1. O at the Σ11 (332)[1-10] symmetric tilt grain boundary in bcc Mo, area per solute atom of 0.93 nm²: PBEsol (remark: the same calculation in r2SCAN missed its lab check) E_seg at the most stable segregation site, relative to an interstitial site in bulk Mo (negative if bound) -2.56 eV